Be12Pd (I4/mmm): theory against experiment

Lattice constant c
- calculated, r2SCAN: 4.179 Å
- measured: 4.251 Å (ThMn12 type)

Lattice constant a
- calculated, r2SCAN: 7.256 Å
- measured: 7.271 Å (ThMn12 type)

Density
- calculated, r2SCAN: 3.24 g/cm³
- measured: 3.169 g/cm³ (X-ray density)
- measured: 3.18 g/cm³